* amorphous 3:2:1 indium-gallium-zinc oxide, Ga atom (bonded to 4 O; to 5 O without the defect; 3.70 Å from the defect) at an O vacancy (charge +2; the missing O was bonded to 3 In; nearest metals In at 2.0 Å, In at 2.3 Å, In at 2.4 Å, Ga at 3.1 Å and Ga at 3.4 Å): HSE06 on r2SCAN geometries (remark: such values missed their lab check; a learned potential made the glass) ⁷¹Ga C_Q 20.4 MHz
* amorphous 1:3:6 indium-gallium-zinc oxide, Ga atom (bonded to 4 O at 1.81 to 1.86 Å), sample 8, generated by quenching, no defect introduced: r2SCAN with semicore states (remark: such values missed their lab check; a learned potential made the glass) ⁷¹Ga C_Q 19.2 MHz
* Ga2O3 in the amorphous phase, Ga atom (bonded to 5 O; 2.38 Å from the defect) at interstitial H (charge +1; as a hydroxyl; nearest metals Ga at 2.4 Å, Ga at 2.4 Å, Ga at 2.8 Å, Ga at 3.0 Å and Ga at 3.3 Å): DFT (r2SCAN) (remark: such values missed their lab check; a learned potential made the glass) ⁷¹Ga C_Q -22.2 MHz, quadrupole asymmetry parameter η 0.65
* amorphous Ga-Zn oxide (Ga:Zn = 1:1), Ga atom (bonded to 4 O; 3.94 Å from the defect) at an O vacancy holding one H (charge -1; as H on metal; the missing O was bonded to 1 Ga and 2 Zn; nearest metals Zn at 1.5 Å, Zn at 2.1 Å, Ga at 2.7 Å, Ga at 2.9 Å and Ga at 3.4 Å): HSE06 on r2SCAN geometries (remark: such values missed their lab check; a learned potential made the glass; metals trap two of the electrons) ⁷¹Ga C_Q 15.7 MHz
* amorphous In-Ga oxide (In:Ga = 1:2), Ga atom (bonded to 4 O; 2.85 Å from the defect) at an O vacancy holding two H (charge +2; as one H on metal and a hydroxyl; the missing O was bonded to 2 Ga; nearest metals Ga at 1.8 Å, Ga at 2.0 Å, Ga at 2.7 Å, In at 3.3 Å and In at 3.5 Å): LAK on r2SCAN geometries (remark: such values missed their lab check; a learned potential made the glass) ⁷¹Ga C_Q 21.3 MHz
* amorphous gallium zinc oxide with an atomic Ga:Zn ratio of 5:1, Ga atom (bonded to 5 O; 3.73 Å from the defect) at an O vacancy holding one H (charge +1; as H on metal; the missing O was bonded to 3 Ga; nearest metals Ga at 1.8 Å, Ga at 1.8 Å, Ga at 2.0 Å, Zn at 2.9 Å and Ga at 3.0 Å): HSE06 on r2SCAN geometries (remark: such values missed their lab check; a learned potential made the glass) ⁷¹Ga C_Q -18.1 MHz
* amorphous 1:3:2 indium-gallium-zinc oxide, Ga atom (bonded to 4 O; 3.67 Å from the defect) at an O vacancy holding one H (charge +1; as H on metal; the missing O was bonded to 2 Ga and 1 Zn; nearest metals Ga at 1.8 Å, Ga at 1.9 Å, Zn at 2.2 Å, Ga at 2.9 Å and Zn at 3.4 Å): LAK on r2SCAN geometries (remark: such values missed their lab check; a learned potential made the glass) ⁷¹Ga C_Q 10.7 MHz
* amorphous 2:1:3 indium-gallium-zinc oxide, Ga atom (bonded to 5 O at 1.90 to 2.14 Å), sample 7, generated by quenching, no defect introduced: r2SCAN with semicore states (remark: such values missed their lab check; a learned potential made the glass) ⁷¹Ga C_Q 22.1 MHz
* amorphous 1:2:1 indium-gallium-zinc oxide, Ga atom (bonded to 4 O; 3.01 Å from the defect) at an O vacancy holding one H (charge +1; as H on metal; the missing O was bonded to 2 Ga and 1 Zn; nearest metals Ga at 1.6 Å, Zn at 2.6 Å, Ga at 2.7 Å, Ga at 2.9 Å and Ga at 3.1 Å): HSE06 on r2SCAN geometries (remark: such values missed their lab check; a learned potential made the glass) ⁷¹Ga C_Q 11.6 MHz
* amorphous 1:4:1 indium-gallium-zinc oxide, Ga atom (bonded to 4 O; 3.26 Å from the defect) at an O vacancy (charge +2; the missing O was bonded to 2 In and 1 Ga; nearest metals In at 2.3 Å, Ga at 2.7 Å, In at 2.8 Å, Ga at 3.1 Å and Ga at 3.3 Å): HSE06 on r2SCAN geometries (remark: such values missed their lab check; a learned potential made the glass) ⁷¹Ga C_Q 18.8 MHz
* amorphous indium gallium oxide with an atomic In:Ga ratio of 1:5, Ga atom (bonded to 5 O at 1.89 to 2.00 Å), sample 6, generated by quenching, no defect introduced: LAK on r2SCAN geometries (remark: such values missed their lab check; a learned potential made the glass) ⁷¹Ga C_Q 13.0 MHz
* amorphous gallium zinc oxide with an atomic Ga:Zn ratio of 2:1, Ga atom (neighbours O at 1.82, 1.85, 1.86 and 1.86 Å; nearest metal Ga at 2.94 Å; 3.04 Å from the defect) at interstitial H (charge +1; as a hydroxyl; nearest metals Zn at 2.4 Å, Zn at 2.5 Å, Ga at 2.6 Å, Zn at 2.7 Å and Ga at 3.0 Å): HSE06 on r2SCAN geometries (remark: such values missed their lab check; a learned potential made the glass; includes a lasting rearrangement of the glass; the sign means little, as η is near 1) ⁷¹Ga C_Q -12.7 MHz, quadrupole asymmetry parameter η 0.95